Calculated properties

Crystal & Symmetry & Functional & Remark & Mean electron mass [electron masses] \\
\hline
CrIn6O12 & R-3 & SCAN & doubtful & 2.06 \\
ZnCs3Br5 & I4/mcm & r²SCAN & - & 0.41 \\